Calculated properties

r2SCAN+rVV10 gives Sr- and W-codoped o-ZrO2 (Pca2₁), Sr at 6.25% and W at 6.25% of the cation sublattice (unstressed, one Zr28Sr2W2O64 SQS, uniform polarization inversion, polar → tetragonal → reversed polar) (remark: not checked against measurements; probably an upper bound) an energy barrier to polarisation reversal, ΔE_b of 13.4 meV per formula unit.
r2SCAN gives polar o-HfO2 with 6.25% of the cations replaced by Gd and 1.56% of the O sites left vacant as compensation (Hf30Gd2O63 SQS (one configuration), (001) film strained biaxially by -3%, collective polarization reversal, o-t-o path) (remark: not checked against measurements) an energy barrier to polarisation reversal, ΔE_b of 75.0 meV per formula unit, a relative energy of the reversed state (initial state = 0, dopants not redistributed) of 29.1 meV per formula unit and a half of the polarisation reversal 2P_s along the c-axis of 55.9 μC cm⁻².
PBEsol predicts that polar o-Hf0.5Zr0.5O2 with 3.12% of the cations replaced by Sr and 1.56% of the O sites left vacant as compensation (-3% biaxially strained (111) film, disorder represented by a single Zr16Hf15SrO63 SQS, concerted polarization flip via Pbcm as the oxygens pass between cations from one side of their plane to the other) (remark: not checked against measurements) has an energy barrier to polarisation reversal, ΔE_b of 119.2 meV per formula unit, a relative energy of the reversed state (initial state = 0, dopants not redistributed) of -1.4 meV per formula unit and a half of the polarisation reversal 2P_s along the c-axis of 63.0 μC cm⁻².
r2SCAN gives polar o-Hf0.25Zr0.75O2 with 6.25% of the cations replaced by Y and 1.56% of the O sites left vacant as compensation (fully relaxed at zero stress, one Zr23Hf7Y2O63 special quasirandom structure, uniform switching path that exchanges the polar and spacer layers) (remark: not checked against measurements) an energy barrier to polarisation reversal, ΔE_b of 37.4 meV per formula unit, a relative energy of the reversed state (initial state = 0, dopants not redistributed) of 14.7 meV per formula unit and a half of the polarisation reversal 2P_s along the c-axis of 46.1 μC cm⁻².
LDA gives Pca2₁ ZrO2:C (1.56% anion-site substitution, 1.56% of O sites vacant for charge compensation) (Zr32CO62 simulation cell under stress-free conditions, homogeneous 180° switching with the roles of the ferroelectric and spacer layers reversed) (remark: not checked against measurements) an energy barrier to polarisation reversal, ΔE_b of 28.5 meV per formula unit, a relative energy of the reversed state (initial state = 0, dopants not redistributed) of 17.3 meV per formula unit and a half of the polarisation reversal 2P_s along the c-axis of 50.3 μC cm⁻².
r2SCAN gives Li-Ta co-doped wurtzite GaN with 4.17% Li and 4.17% Ta on the cation sites (stress-free, one Ga44Li2Ta2N48 SQS, most favourable unconstrained ferroelectric reversal path identified in a cell of 48 f.u.) (remark: not checked against measurements) an energy barrier to polarisation reversal, ΔE_b of 99.7 meV per formula unit.
HSE06 on r2SCAN+rVV10 geometries gives Zn-Si co-doped wurtzite GaN with 8.33% Zn and 8.33% Si on the cation sites ((0001) layer, -2% biaxial strain, one quasi-random Ga40Zn4Si4N48 structure, lowest polarization-inversion path found with no constraint on the path, 48 formula units) (remark: not checked against measurements) an energy barrier to polarisation reversal, ΔE_b of 107.6 meV per formula unit.
r2SCAN+rVV10 gives polar o-Hf0.5Zr0.5O2 with 6.25% of the cations replaced by Er and 1.56% of the O sites left vacant as compensation (-2% biaxially strained (111) film, disorder represented by a single Hf15Zr15Er2O63 SQS, concerted polarization flip via Pbcm as the oxygens pass between cations from one side of their plane to the other) (remark: not checked against measurements) an energy barrier to polarisation reversal, ΔE_b of 133.9 meV per formula unit, a relative energy of the reversed state (initial state = 0, dopants not redistributed) of 9.1 meV per formula unit, a half of the polarisation reversal 2P_s along the c-axis of 65.4 μC cm⁻² and an out-of-plane component of the spontaneous polarization (P_s) of 39.0 μC cm⁻².
r2SCAN+rVV10 predicts that wurtzite ZnO with Ca on 25% of the cation sites ((0001) film at -2% biaxial strain, one quasi-random Zn36Ca12O48 cell, lowest unconstrained path found for polarization reversal in 48 formula units) (remark: not checked against measurements) has an energy barrier to polarisation reversal, ΔE_b of 49.6 meV per formula unit.
HSE06 on r2SCAN+rVV10 geometries predicts that Sr-Ge co-doped wurtzite AlN with 12.5% Sr and 12.5% Ge on the cation sites (σ = 0, Al36Sr6Ge6N48 SQS (one configuration), homogeneous P reversal, wurtzite → h-BN-like → inverted wurtzite) (remark: not checked against measurements) has an energy barrier to polarisation reversal, ΔE_b of 340.6 meV per formula unit.
PBEsol predicts that polar o-Hf0.5Zr0.5O2 with 12.5% of the cations replaced by Sc and 3.12% of the O sites left vacant as compensation ((001) layer, -2% biaxial strain, one quasi-random Hf14Zr14Sc4O62 structure, lowest polarization-inversion path found with no constraint on the path, 32 formula units) (remark: not checked against measurements; the polar phase is strongly distorted) has an energy barrier to polarisation reversal, ΔE_b of 18.4 meV per formula unit.
LDA gives polar o-ZrO2 with 6.25% of the cations replaced by Eu and 1.56% of the O sites left vacant as compensation (stress-free, one Zr30Eu2O63 SQS, most favourable unconstrained ferroelectric reversal path identified in a cell of 32 f.u.) (remark: not checked against measurements) an energy barrier to polarisation reversal, ΔE_b of 13.2 meV per formula unit.
LDA predicts that wurtzite-type GaN with chromium substituted on 4.17% of the cation sites (σ = 0, Ga46Cr2N48 SQS (one configuration), homogeneous P reversal, wurtzite → h-BN-like → inverted wurtzite) (remark: not checked against measurements) has an energy barrier to polarisation reversal, ΔE_b of 445.3 meV per formula unit and a relative energy of the reversed state (initial state = 0, dopants not redistributed) of 0.0 meV per formula unit.
r2SCAN+rVV10 gives Ca-Hf co-doped wurtzite AlN with 16.7% Ca and 16.7% Hf on the cation sites ((0001) layer under equibiaxial strain of -3%, one Al32Ca8Hf8N48 special quasi-random cell, domain-wall-free polarity inversion through the h-BN-like layered structure) (remark: not checked against measurements; the saddle didn't fully converge) an energy barrier to polarisation reversal, ΔE_b of 469.5 meV per formula unit.
PBEsol gives polar orthorhombic (Pca21) ZrO2 with Mg on 6.25% of the cation sites and Ta on 12.5% of the cation sites (stress-free, one quasi-random Zr26Ta4Mg2O64 cell, lowest unconstrained path found for polarization reversal in 32 formula units) (remark: not checked against measurements) an energy barrier to polarisation reversal, ΔE_b of 32.3 meV per formula unit.
LDA predicts that polar o-HfO2 with 6.25% of the cations replaced by Er and 1.56% of the O sites left vacant as compensation (+2% biaxially strained (001) film, disorder represented by a single Hf30Er2O63 SQS, concerted polarization flip via Pbcm as the oxygens pass between cations from one side of their plane to the other) (remark: not checked against measurements) has an energy barrier to polarisation reversal, ΔE_b of 158.0 meV per formula unit, a relative energy of the reversed state (initial state = 0, dopants not redistributed) of 3.2 meV per formula unit and a half of the polarisation reversal 2P_s along the c-axis of 67.6 μC cm⁻².
HSE06 on r2SCAN+rVV10 geometries gives polar orthorhombic (Pca21) HfO2 with Nd on 6.25% of the cation sites and compensating vacancies on 1.56% of the O sites ((111) film at +2% biaxial strain, one quasi-random Hf30Nd2O63 cell, uniform polarization reversal with oxygen crossing the cation planes, through Pbcm) (remark: not checked against measurements) an energy barrier to polarisation reversal, ΔE_b of 189.6 meV per formula unit.
r2SCAN+rVV10 predicts that wurtzite Al0.67Sc0.33N with Si on 8.33% of the cation sites and C on 8.33% of the anion sites (stress-free, one quasi-random Al28Sc16Si4C4N44 cell, uniform polarization reversal through the layered hexagonal structure) (remark: not checked against measurements) has an energy barrier to polarisation reversal, ΔE_b of 147.3 meV per formula unit, a relative energy of the reversed state (initial state = 0, dopants not redistributed) of 47.1 meV per formula unit and a half of the polarisation reversal 2P_s along the c-axis of 109.8 μC cm⁻².
LDA gives polar Pca2₁ Hf0.5Zr0.5O2 with cation-site Sc and anion-site H fractions of 6.25% and 3.12% respectively (stress-free, one Hf15Zr15Sc2O62H2 SQS, homogeneous ferroelectric reversal, oxygen shifting across the cation planes via the Pbcm phase) (remark: not checked against measurements) an energy barrier to polarisation reversal, ΔE_b of 140.7 meV per formula unit, a relative energy of the reversed state (initial state = 0, dopants not redistributed) of 1.0 meV per formula unit and a half of the polarisation reversal 2P_s along the c-axis of 65.8 μC cm⁻².
r2SCAN predicts that wurtzite AlN with Mg on 8.33% of the cation sites and Ti on 8.33% of the cation sites ((0001) film at -1% biaxial strain, one quasi-random Al40Mg4Ti4N48 cell, lowest unconstrained path found for polarization reversal in 48 formula units) (remark: not checked against measurements) has an energy barrier to polarisation reversal, ΔE_b of 79.9 meV per formula unit.
PBEsol predicts that Be-Ge co-doped wurtzite AlN with 25% Be and 25% Ge on the cation sites (stress-free, one Al24Be12Ge12N48 SQS, most favourable unconstrained ferroelectric reversal path identified in a cell of 48 f.u.) (remark: not checked against measurements) has an energy barrier to polarisation reversal, ΔE_b of 90.4 meV per formula unit.
r2SCAN predicts that wurtzite AlN with Sr on 8.33% of the cation sites and Sn on 8.33% of the cation sites (stress-free, one quasi-random Al40Sr4Sn4N48 cell, uniform polarization reversal through the layered hexagonal structure) (remark: not checked against measurements) has an energy barrier to polarisation reversal, ΔE_b of 317.3 meV per formula unit, a relative energy of the reversed state (initial state = 0, dopants not redistributed) of 12.1 meV per formula unit and a half of the polarisation reversal 2P_s along the c-axis of 126.3 μC cm⁻².
PBEsol gives polar o-HfO2 with 12.5% of the cations replaced by Al and 3.12% of the O sites left vacant as compensation (-2% biaxially strained (111) film, disorder represented by a single Hf28Al4O62 SQS, concerted polarization flip via Pbcm as the oxygens pass between cations from one side of their plane to the other) (remark: not checked against measurements; a more distorted form of the stress-free polar phase is lower) an energy barrier to polarisation reversal, ΔE_b of 145.5 meV per formula unit, a relative energy of the reversed state (initial state = 0, dopants not redistributed) of -1.4 meV per formula unit and a half of the polarisation reversal 2P_s along the c-axis of 81.4 μC cm⁻².
r2SCAN predicts that polar Pca2₁ ZrO2 with cation-site Al and anion-site Cl fractions of 3.12% and 1.56% respectively (fully relaxed at zero stress, one Zr31AlO63Cl special quasirandom structure, uniform switching path that exchanges the polar and spacer layers) (remark: not checked against measurements) has an energy barrier to polarisation reversal, ΔE_b of 35.2 meV per formula unit, a relative energy of the reversed state (initial state = 0, dopants not redistributed) of 21.6 meV per formula unit and a half of the polarisation reversal 2P_s along the c-axis of 44.1 μC cm⁻².
r2SCAN+rVV10 predicts that Mg- and Mo-codoped o-ZrO2 (Pca2₁), Mg at 6.25% and Mo at 6.25% of the cation sublattice (stress-free, one Zr28Mg2Mo2O64 SQS, homogeneous ferroelectric reversal, oxygen shifting across the cation planes via the Pbcm phase) (remark: not checked against measurements) has an energy barrier to polarisation reversal, ΔE_b of 110.8 meV per formula unit, a relative energy of the reversed state (initial state = 0, dopants not redistributed) of 3.5 meV per formula unit and a half of the polarisation reversal 2P_s along the c-axis of 68.5 μC cm⁻².
LDA predicts that polar orthorhombic (Pca21) ZrO2 with S on 3.12% of the anion sites (stress-free, Zr32O62S2 cell, uniform polarization reversal with oxygen crossing the cation planes, through Pbcm) (remark: not checked against measurements) has an energy barrier to polarisation reversal, ΔE_b of 91.4 meV per formula unit, a relative energy of the reversed state (initial state = 0, dopants not redistributed) of 0.2 meV per formula unit and a half of the polarisation reversal 2P_s along the c-axis of 58.3 μC cm⁻².